Simulation summary

HSE06 predicts that Mo2IrAg2Pt3 [Pmm2, no. 25] (-3% uniaxial deformation along [001]) has a density of states within about 0.2 eV of the Fermi level of 0.655 states/eV per atom, an energy relative to the unstrained cell of 11.22 meV/atom and a uniaxial stress, positive in tension of -8.135 GPa.
r²SCAN gives D022 NbPd3 [I4/mmm] (-1.5% biaxial strain in the (110) plane) a density of states within about 0.2 eV of the Fermi level of 0.447 states/eV per atom, a mean Fermi velocity of 4.751 10⁵ m/s, an energy relative to the unstrained cell of 8.592 meV/atom and a mean in-plane stress, positive in tension of -6.040 GPa.
BEEF-vdW gives RhNiCuIn2 [P3m1, no. 156] (at 3 GPa) a density of states within about 0.2 eV of the Fermi level of 0.544 states/eV per atom.
r²SCAN gives CoNiCu4Al4 [Cm, no. 8] (-1% uniaxial deformation along [001]) a density of states within about 0.2 eV of the Fermi level of 0.519 states/eV per atom, an energy relative to the unstrained cell of 0.620 meV/atom and a uniaxial stress, positive in tension of -1.325 GPa.